DFT results

## Bi_5 on β-Mo$_{2}$N-structured tetragonal W$_{2}$N(001), bare surface, most stable configuration found, no reaction with the surface
r²SCAN+rVV10 results
remark: this method missed its lab check; a much lower form may have been missed; the slab's magnetism may be an artefact; the surface is metastable, as it has a lower form
energy gain per atom on clustering of isolated adatoms (positive if clustering is favorable): -0.51 eV
average energy per atom needed to remove all atoms of the cluster from the surface to vacuum as free atoms: 4.07 eV

## Pt(CH$_{2}$CHCH$_{2}$) adspecies on the Si-terminated (011) surface of PtSi (cell axes b < a < c)
rev-vdW-DF2 results
net Bader charge of the adsorbate: -1.05 e
Δφ on adsorption at 1.58 nm² per adsorbate: -0.41 eV
maximum harmonic vibrational wavenumber of the adsorbate: 3099 cm^-1

## Nb$_{2}$LaRb$_{2}$O$_{7}$ in Cmcm, DFT structure at the r2SCAN level, a axis longest and c shortest
GGA-PBEsol results
ballistic-limit conductance per cross-sectional area, current crossing the (001) plane: 0.200 ×10¹⁵ S/m²
ballistic-limit conductance per cross-sectional area, current crossing the (100) plane: 0.00265 ×10¹⁵ S/m²
ballistic-limit conductance per cross-sectional area, current crossing the (010) plane: 0.194 ×10¹⁵ S/m²
ballistic-limit conductance per cross-sectional area, current crossing the (110) plane: 0.188 ×10¹⁵ S/m²
ballistic-limit conductance per cross-sectional area, current crossing the (101) plane: 0.194 ×10¹⁵ S/m²
ballistic-limit conductance per cross-sectional area, current crossing the (011) plane: 0.190 ×10¹⁵ S/m²

## CuAu-I Ga$_{0.5}$Al$_{0.5}$As, cadmium on the aluminum site, ordered alloy
r²SCAN with HSE06 band edges results
remark: this method missed its lab check
highest thermodynamically stable charge state: 0.00 e
lowest stable net charge: -1 e

## phosphorus at the (001) twist boundary (Σ5) of fcc iridium, substitutional at Ir site, 1.35 solute atoms/nm²
PBEsol + spin-orbit coupling + Landauer transport results
remark: the same calculation in r2SCAN missed its lab check on pure metals' clean boundaries; may not be converged
additional specific resistance due to the solute: 0.069 fΩ m²
specific resistance: 0.680 fΩ m²
mean electron reflectivity: 56.7 %
Landauer conductance per unit area: 0.8331 ×10¹⁵ S/m²

## Ge-H cleavage in Ge(GeH$_{3}$)(OH)$_{2}$-H by F⁻ (Ge cluster model, aqueous), extra explicit waters: 3, etchant: 1 M, mechanism: associative
PBE0-D3(BJ)/SMD//B3LYP-D4 results
remark: this method missed its lab check; ωB97M-V's barriers for Ge and SiGe are far above those from measured etch rates
Gibbs energy of activation at 25 °C taken as the largest increase from the reactants or any preceding minimum: 137.0 kJ mol⁻¹
log10 k (Eyring, per bond, k in s⁻¹, 25 °C, 1 M etchant): -11.2

## silicon, complex formed by an interstitial nitrogen atom and an interstitial nitrogen atom, charge 0, C2h symmetry, local vibrational mode: the 8th highest of 8, mostly of atoms other than the defect's N and N
r2SCAN meta-GGA results
squared amplitude of the normalised mass-weighted eigenvector on a Si atom 1.73 Å from the defect N, larger of 2 such values: 0.18
lesser of the fractional contributions to the mode kinetic energy from the 2 Si neighbours 1.73 Å away from the N of the defect: 0.17
mode kinetic energy fraction on the top contributor of 4 nearby Si atoms: 0.10
fractional contribution of a nearby silicon atom to the kinetic energy of the mode (2nd highest of 4 such contributions): 0.10
normalised kinetic energy distribution (KED) weight of the Si atom contributing 3rd most to the mode out of 4 nearby: 0.10
fraction of the mode's kinetic energy on a nearby Si atom (4th largest contribution among 4 such atoms): 0.09

## amorphous In-Ga-Zn-O (In:Ga:Zn = 1:1:4), O atom (bonded to 1 In, 1 Ga and 1 Zn; 1.72 Å from the defect) at interstitial H (charge -1; as a hydroxyl; nearest metals Zn at 2.4 Å, Zn at 2.6 Å, Zn at 2.6 Å, Ga at 2.7 Å and In at 2.7 Å)
r2SCAN meta-GGA results
remark: such values missed their lab check; a learned potential made the glass; the structure isn't a minimum in HSE06; it may ionize in a larger cell; metals trap two of the electrons, and in HSE06 such forms are almost never as stable as charge +1
¹⁷O QCC (C_Q): 4.46 MHz
EFG tensor asymmetry: 0.85

## Ru(10$\bar{1}$1) with adsorbed cyclo-CCH(O)CH$_{2}$CH$_{2}$CHCH
rev-vdW-DF2 results
remark: this method missed its lab check
E$_{form}$ (ref. H$_{2}$O(g), CH$_{4}$(g), H$_{2}$(g)): 4.47 eV

## the reaction CH2CHCH* → CHCHCH* + H* on Si-terminated NiSi2(111)
r²SCAN+rVV10//rev-vdW-DF2 results
remark: not checked against measurements
ΔE of reaction with adsorbates at infinite separation: 0.25 eV

## La_Hf–V_O complex at the 180° (100) domain wall in orthorhombic Pca2_1 HfO$_{2}$, unreversed tetragonal mode, in-register polar layers, q = +1, pair at nonpolar parent positions (0.5, 0, 0.5) and (0.25, -0.25, 0.25), O site (CN = 3), A$_{DW}$ = 51 Å² per pair
r²SCAN on r²SCAN+rVV10 geometries results
remark: not checked against measurements; the defect changes its form as the wall passes; uncorrected for its images' field, which can attract the wall
absolute energy difference between the two domains: 0.875 eV

## gaseous WF(NH2)⁺, cation of: amidofluorotungsten
ωB97M-V//ωB97X-D3(BJ) results
ground-state multiplicity: 4

## clean monoclinic HfO$_{2}$(001) surface, etch step *HfCl2 + HCl(g) → *HfCl2-Cl + H (on 1 O) (HCl splitting its H-Cl bond; once the site has reacted with 2 HCl), 1.06 nm² supercell
r²SCAN+rVV10 results
remark: the surface is metastable, as it has a lower form
new Hf–Cl bond length in the product: 2.50 Å

## Rh(cyclo[C(CHCH$_{3}$)CHCHCHCH])* on Rh(211)
r²SCAN+rVV10//rev-vdW-DF2 results
remark: the same calculation in rev-vdW-DF2 missed its lab check; the slab's lower magnetic state isn't used
formation energy with Rh(s), CH$_{4}$(g) and H$_{2}$(g) as reference states: 5.46 eV

## the gas-phase dissociative ionization e⁻ + PhNO2 → Ph + NO2⁺ + 2 e⁻, parent molecule: nitrobenzene
B2GP-PLYP-D3(BJ)//ωB97X-D3(BJ) results
remark: this method's mean absolute error is over its lab check's limit
thermodynamic energy threshold E$_{thr}$ at 0 K: 12.59 eV

## dimolybdenum nitride in I4$_{1}$/amd, aluminum on the nitrogen site, chemical potentials bounded by the elemental phases or spontaneous vacancy formation, competing compounds not considered
PBEsol on r²SCAN geometries results
remark: not checked against measurements; the host's order may not be its lowest; the perfect host can distort, which makes this less sure
E$_{sol}$(Al), Mo-rich, μ_Al = E$_{bulk}$(Al): 5.36 eV
E$_{sol}$(Al), N-rich, μ_Al = E$_{bulk}$(Al): 5.95 eV

## an adlayer of atomic F on Si-terminated TaSi2(10-12), 1.53 nm² cell
RPBE//rev-vdW-DF2 results
remark: not checked against measurements; the surface itself rearranges
integral formation energy per adsorbate at 9.8 nm⁻², referred to gaseous F$_{2}$: -3.63 eV
integral formation energy per adsorbate at 11.8 nm⁻², referred to gaseous F$_{2}$: -3.55 eV

## rutile cell of 8 TiO$_{2}$ formula units with 2 Ti replaced with Y and 1 O atom removed, lowest-energy arrangement considered, (101) film with in-plane lattice parameters fixed to those of RuO$_{2}$, SG P1, axes as in ideal rutile
GGA-PBEsol results
remark: not checked against measurements; the rutile cell is partly reconstructed
length of lattice vector a: 4.644 Å
lattice constant b: 4.475 Å
c lattice parameter: 3.213 Å
cell volume per formula unit: 33.00 Å^3
largest deviation of α, β or γ from 90°: 7.4 degrees

## OH-terminated amorphous SiO$_{2}$ (4.1 OH nm⁻²), reaction O-H* + HfCp(NMe2)3 → O-Hf(C5H5)(NMe2)2* + HNMe2 (HfCp(NMe2)3 = (cyclopentadienyl)tris(dimethylamido)hafnium) at a full inhibitor layer of methanesulfonic acid (bound by MeSO3H + OH* → CH3SO3* + H2O; 3.4 per nm²), less one molecule per cell,, 1.45 nm² surface unit cell, gas-phase pressure of 10 Pa
transition-state theory on rev-vdW-DF2//r²SCAN+rVV10 results
remark: not checked against measurements; an unconfirmed saddle; one patch of a glass that a learned potential made; the slab has a lower form; with estimated vibrations
Arrhenius activation energy of the reaction from the adsorbed state at 250 °C: 0.66 eV
lg(k/s⁻¹) for the reaction starting from the adsorbed state, 250 °C: 3.0
log10 of the reaction probability per surface collision at 250 °C: -10.6

## the gas-phase dissociative electron attachment e⁻ + LaMe3 → LaMe2 + CH3⁻
PBE0-D3(BJ)//ωB97X-D3(BJ) results
remark: not checked against measurements
thermodynamic energy threshold E$_{thr}$ at 0 K: 2.72 eV

## indium gallium zinc oxide in R3m, niobium on the indium site, each chemical potential set to the energy per atom of the pure element
HSE06 hybrid DFT results
remark: a hybrid suits this metal reservoir poorly; not checked against measurements
defect formation enthalpy with the Fermi energy at midgap: -4.39 eV
lowest-formation-energy charge state at midgap: 2 e
formation energy E$_{f}$ of the defect with charge +2 for a Fermi level at the top of the valence band: -7.43 eV
formation energy E$_{f}$ of the defect with charge +1 for a Fermi level at the top of the valence band: -4.61 eV

## clean W(110), MoCl5 adsorbed on a full inhibitor layer of N,N-dimethylaniline (bound by PhNMe2 → C8H10N* + ½ H2; 2.0 per nm²), surface cell area 1.48 nm²
transition-state theory on optB88-vdW//r²SCAN+rVV10 results
remark: not checked against measurements; the adsorbed precursor is ionized, so this holds only at about one per cell; with estimated vibrations
Arrhenius parameter E$_{a}$ of molecular desorption at 400 °C: 2.36 eV
log10 of the rate coefficient for molecular desorption in s⁻¹ at 250 °C: -5.9
log10 of the rate coefficient for molecular desorption in s⁻¹ at 400 °C: -0.8
log10 of the rate coefficient for molecular desorption in s⁻¹ at 550 °C: 2.4

## β-Si$_{3}$N$_{4}$(0001) surface with 6.0 NH$_{2}$ and 6.0 NH groups per nm², C atom (bonded to 3 H and C; one of 2 alike) of intact adsorbed ZnEt2, coverage 0.67 × 10¹⁴ cm⁻²
r²SCAN on r²SCAN+rVV10 geometries results
atoms-in-molecules (AIM) charge on C in the ground state: 0.00 e
net Bader charge of the core-ionized carbon atom, core-hole charge included: -1.05 e
ΔN$_{Bader}$ of the adsorbate (core-hole state minus ground state, overestimates charge transfer): 0.07

## rupture of the silicon–oxygen bond of the low-k organosilicate model compound Si(CH$_{3}$)$_{3}$-OH by H$_{3}$PO$_{4}$ in an aqueous medium, direct mechanism with no adduct intermediate, 3 additional explicit waters, etchant concentration 1 mol/L
PBE0-D3(BJ)/SMD//B3LYP-D4 results
remark: this method missed its lab check; the change with temperature is unreliable; a structure keeps a stray imaginary mode
log10 k (Eyring, per bond, k in s⁻¹, 80 °C, 1 M etchant): -2.2
log10 k (Eyring, per bond, k in s⁻¹, 160 °C, 1 M etchant): -0.9

## gaseous IrCp2, name: bis(cyclopentadienyl)iridium
ωB97X-D3(BJ) results
Hirshfeld charge on Ir: 0.11 e
net Hirshfeld charge per cyclopentadienyl (Cp) ligand: -0.05 e
Hirshfeld spin population ρ$_{spin}$(Ir): 0.57
Hirshfeld spin population on each cyclopentadienyl ligand: 0.21

## product complex of the gas-phase silylation Cu(dmap)2 + SiH4 → Cu(SiH3)(dmap) + Hdmap, doublet; Hdmap: 1-dimethylamino-2-propanol, dmap: 1-dimethylamino-2-propoxide
ωB97X-D3(BJ) results
S − ΣS(free reactants) at 298 K, 1 bar: -138.4 J/(mol K)
net Hirshfeld charge on the first reactant moiety: 0.19 e
net spin population on the first reactant fragment: 0.84

## Al$_{3}$Os$_{2}$ in I4/mmm, exchange of a host Al atom with a neighboring Al vacancy, migration path within the Al 4e sublattice, length 2.68 Å, fractional vector [-0.5, -0.5, 0.11]
GGA-PBEsol results
remark: not checked against measurements
migration barrier: 0.90 eV

## Al$_{3}$Hf$_{2}$ in Fdd2
r²SCAN+rVV10//rev-vdW-DF2 results
ΔH$_{f}$: -0.5 eV/atom

## dissociative electron ionisation of an isolated SnF(OH)$_{2}$ molecule into SnF(OH)⁺, neutral OH and 2 outgoing electrons
r²SCAN-D4//ωB97X-D3(BJ) results
remark: not checked against measurements
thermodynamic energy threshold E$_{thr}$ at 0 K: 11.82 eV

## one W atom on free-standing monolayer 1T-HfSe2 with one Se vacancy in the upper face
r²SCAN+rVV10 results
remark: this method missed its lab check; may not be converged
energy of the transition state for crossing the sheet, with the free atom as zero: -2.73 eV
E$_{TS}$ for penetration vs. bulk W: 5.63 eV
energy at the through-sheet saddle point with respect to an adatom on the defect-free sheet: 1.30 eV

## cubic indium oxide, antimony on the indium site, +2 charge state on the S$_{6}$ indium site, excluding phonon scattering by free carriers
HSE06 (partly with r²SCAN force constants) + T-matrix and Boltzmann transport results
remark: the same calculation in r2SCAN missed its lab check on dopants that give free carriers; the defect's scattering is probably a little low
phononic thermal conductivity at 300 K with 1 × 10¹⁷ defects per cubic centimeter: 12.8 W/(m·K)
lattice thermal conductivity κ$_{L}$ (300 K, 1e18 defects/cm³): 12.7 W/(m·K)
lattice thermal conductivity at 300 K for a defect concentration of 1 × 10¹⁹ cm⁻³: 12.7 W/(m·K)
lattice thermal conductivity at 300 K for a defect concentration of 1 × 10²⁰ cm⁻³: 12.2 W/(m·K)
phonon heat conductivity for 1 × 10²¹ defects per cubic centimeter at 300 K: 9.79 W/(m·K)

## an isolated pair of neutral W and Re atoms, lowest electronic state found, spin-unrestricted
scalar-relativistic r²SCAN results
N↑ − N↓ at 1.4 Å separation: 1
N↑ − N↓ at 1.5 Å separation: 1
N↑ − N↓ at 1.6 Å separation: 1
N↑ − N↓ at 1.8 Å separation: 1